Computed values

| formula | space group | system | method | remark | result |
|---|---|---|---|---|---|
| orthorhombic Al<sub>4</sub>MoTi | Amm2, #38 | - | DFT-PBEsol | - | lowest zone-centre optic mode frequency (negative when imaginary) 176.8 cm⁻¹ |
| cubic RuMoTi<sub>2</sub> | Fm-3m, #225 | - | DFT-PBEsol | - | DOS within ~0.2 eV of E<sub>F</sub> 0.932 states/eV per atom; average band velocity magnitude at E<sub>F</sub> 4.882 10⁵ m/s; arithmetic mean of the Voigt and Reuss shear moduli 74.08 GPa; Young's modulus E in the Hill approximation 198.9 GPa; elastic tensor component C<sub>11</sub> 350.2 GPa; elastic tensor component C<sub>12</sub> 140.6 GPa |
| rhombohedral RhLuH<sub>6</sub> | R-3m, #166 | - | DFT-PBEsol | doubtful | electron effective mass 0.50 m₀ |
| rhombohedral MgBe<sub>3</sub>SeTe<sub>3</sub> | R3m, #160 | -1.6% strain applied along the [0001] axis | DFT-HSE06 | - | calculated E<sub>gap</sub> 2.32 eV |